First-principles data

monoclinic ordered Mg0.25Zn0.25Hg0.5S (space group No. 8) | DFT (PBEsol) | mean electron mass 0.08 m_e
HgSbO2F (space group P21/m) | MS-PBEl | mean electron mass 1.03 m_e